## tetragonal MgHfCo$_2$ in P4/mmm
r2SCAN meta-GGA results
Hf 5d orbital occupancy per atom: 3.4
centre of gravity of the occupied Hf 5d states with respect to the Fermi energy: -2.31 eV
Co 3d orbital occupancy per atom: 8.0
centre of gravity of the occupied Co 3d states with respect to the Fermi energy: -1.74 eV

## monoclinic SrAuIn$_2$ in P2$_1$/m
r2SCAN meta-GGA results
Au 5d orbital occupancy per atom: 9.7
centre of gravity of the occupied Au 5d states with respect to the Fermi energy: -4.90 eV
In 5s orbital occupancy per atom: 1.3
centre of gravity of the occupied In 5s states with respect to the Fermi energy: -5.57 eV
In 5p orbital occupancy per atom: 2.5
centre of gravity of the occupied In 5p states with respect to the Fermi energy: -2.45 eV

## Ta4BTe8 in Pbam
r2SCAN+rVV10 results
Ta 5d orbital occupancy per atom: 4.0
centre of gravity of the occupied Ta 5d states with respect to the Fermi energy: -2.93 eV
B 2p orbital occupancy per atom: 2.7
centre of gravity of the occupied B 2p states with respect to the Fermi energy: -3.55 eV
Te 5s orbital occupancy per atom: 1.8
centre of gravity of the occupied Te 5s states with respect to the Fermi energy: -11.47 eV

## Na2MgTeS4 in Imma
r2SCAN meta-GGA results
Te 5s orbital occupancy per atom: 2.0
normalized first moment of the occupied Te 5s projected density of states about the VBM: -11.24 eV
Te 5p orbital occupancy per atom: 2.9
S 3p orbital occupancy per atom: 5.0
normalized first moment of the occupied S 3p projected density of states about the VBM: -2.22 eV

## orthorhombic Ti$_4$PdN$_2$ in Cmcm
r2SCAN meta-GGA results
Ti 3d orbital occupancy per atom: 2.7
centre of gravity of the occupied Ti 3d states with respect to the Fermi energy: -2.40 eV
Pd 4d orbital occupancy per atom: 9.1
centre of gravity of the occupied Pd 4d states with respect to the Fermi energy: -4.10 eV
N 2p orbital occupancy per atom: 4.2
centre of gravity of the occupied N 2p states with respect to the Fermi energy: -5.18 eV

## triclinic C$_8$H$_{18}$N$_2$O$_{12}$Se$_2$V$_2$ in P$\bar{1}$
r2SCAN+U+rVV10 results
C 2p orbital occupancy per atom: 2.7
normalized first moment of the occupied C 2p projected density of states about the VBM: -6.19 eV
O 2p orbital occupancy per atom: 4.7
normalized first moment of the occupied O 2p projected density of states about the VBM: -3.95 eV
Se 4p orbital occupancy per atom: 2.1
normalized first moment of the occupied Se 4p projected density of states about the VBM: -5.95 eV

## orthorhombic SrSnS$_3$ in Pnma
r2SCAN meta-GGA results
Sn 5s orbital occupancy per atom: 1.2
normalized first moment of the occupied Sn 5s projected density of states about the VBM: -7.97 eV
Sn 5p orbital occupancy per atom: 2.0
S 3p orbital occupancy per atom: 4.9
normalized first moment of the occupied S 3p projected density of states about the VBM: -2.15 eV

## cubic YScIrAg in F$\bar{4}$3m
r2SCAN meta-GGA results
Ag 4d orbital occupancy per atom: 9.7
centre of gravity of the occupied Ag 4d states with respect to the Fermi energy: -5.63 eV

## monoclinic K$_2$SrAcO$_4$ in P2/m
r2SCAN meta-GGA results
O 2p orbital occupancy per atom: 5.0
centre of gravity of the occupied O 2p states with respect to the Fermi energy: -1.27 eV

## orthorhombic HfRh$_8$Sb$_2$ in Immm
r2SCAN meta-GGA results
Hf 5d orbital occupancy per atom: 2.8
centre of gravity of the occupied Hf 5d states with respect to the Fermi energy: -2.92 eV
Rh 4d orbital occupancy per atom: 8.3
centre of gravity of the occupied Rh 4d states with respect to the Fermi energy: -2.56 eV
Sb 5s orbital occupancy per atom: 1.5
centre of gravity of the occupied Sb 5s states with respect to the Fermi energy: -10.64 eV

## high-temperature Tl$_3$PbBr$_5$
r2SCAN+rVV10 results
Tl 6s orbital occupancy per atom: 1.9
normalized first moment of the occupied Tl 6s projected density of states about the VBM: -3.47 eV
Tl 6p orbital occupancy per atom: 0.9
Pb 6s orbital occupancy per atom: 2.0
normalized first moment of the occupied Pb 6s projected density of states about the VBM: -6.84 eV
Pb 6p orbital occupancy per atom: 1.4

## orthorhombic Sr$_4$Ag$_3$In in Pmm2
r2SCAN meta-GGA results
Ag 4d orbital occupancy per atom: 9.9
centre of gravity of the occupied Ag 4d states with respect to the Fermi energy: -4.99 eV
In 5s orbital occupancy per atom: 1.7
centre of gravity of the occupied In 5s states with respect to the Fermi energy: -5.30 eV
In 5p orbital occupancy per atom: 3.1
centre of gravity of the occupied In 5p states with respect to the Fermi energy: -1.30 eV